ZrTi3O8 [P-4m2] was studied in HSEsol, where its computed VBM–CBM gap equals 3.43 eV.

PdMoTe₄ [P2/m, No. 10] (constrained to the PtMoTe₄ lattice) was studied in optB88-vdW, where its computed VBM–CBM gap equals 0.00 eV.